DFT results

r²SCAN gives the recoil ejection of SO2 from the surface of monolayer of MoS2, then modified (S replaced by 2 O: 2.9 per nm²) (kick along the outward normal to the group SO2 as a whole with ligands that it shared with its neighbours, which has 1 S-O and 1 O-Mo bonds to the surface and whose S lies 0.87 Å below the highest atom, 1.40 nm² cell at 0 K) an average Bader charge on the bonded O neighbours prior to recoil of -1.08 e.